First-principles data

- Fm-3m Li2S(111) on Fm-3m BaTe(100): r²SCAN+rVV10 work of separation 0.378 J/m², shortest distance across 2.74 Å, interface dipole -0.494 eV
- Pc Ag2ZnSiO4(010) on Pnma GeS(001): r²SCAN+rVV10 work of separation 0.736 J/m², shortest distance across 1.84 Å, interface dipole 0.0205 eV
- Fm-3m BaF2(111) on R-3m Ca2AsI(0001): r²SCAN+rVV10 work of separation 0.188 J/m², shortest distance across 3.45 Å, interface dipole -0.162 eV
- MnIr(101) grown on MnPt(101): r²SCAN+rVV10 work of separation 4.38 J/m², shortest distance across 2.66 Å, contact potential -0.150 eV
- P42/mnm SnO2(110) on P63mc ZnO(10-10): r²SCAN+rVV10 work of separation 1.20 J/m², shortest distance across 1.91 Å, interface dipole 0.636 eV
- IrF3(10-14) grown on SrF2(110): r²SCAN+rVV10 work of separation 1.81 J/m², shortest distance across 1.99 Å, interface dipole 2.79 eV
- In(110) grown on PrH2(111), lattice match 2: r²SCAN+rVV10 work of separation 1.37 J/m², shortest distance across 3.09 Å, contact potential 1.27 eV
- Sn(100) coating on BaO(001) (rock salt structure): r²SCAN+rVV10 (remark: this method failed a lab check: a work of adhesion's change between two substrates) work of separation 0.670 J/m², work of adhesion (at most twice the metal's surface energy) 0.666 J/m², contact angle 83.1 degrees
- MnSb(10-10) grown on Mo3Te4(11-20), lattice match 2: r²SCAN+rVV10 work of separation 0.631 J/m², shortest distance across 2.75 Å, contact potential -0.491 eV
- MgCN2(01-12) grown on WSe2(0001): r²SCAN+rVV10 work of separation 0.331 J/m², shortest distance across 3.23 Å, interface dipole 0.0139 eV
- BaSnO3(100) grown on InP(100), lattice match 2: r²SCAN+rVV10 work of separation 1.48 J/m², shortest distance across 2.16 Å, interface dipole -0.238 eV
- LaPd3(100) grown on Cu(111), lattice match 3: r²SCAN+rVV10 work of separation 3.15 J/m², shortest distance across 2.47 Å, contact potential -0.113 eV